Sc₅Pd₂Au in I4/mcm, Hf on the Sc site (12-fold site), 1 out of 20
functional: AM05
D(E) averaged from about 0.4 eV below to about 0.4 eV above EF: 1.203 states/eV per atom

ZrTe in P-6m2, Na on the Zr site, 4.17% Na doping
functional: GGA-PBEsol
D(E) averaged from about 0.4 eV below to about 0.4 eV above EF: 0.379 states/eV per atom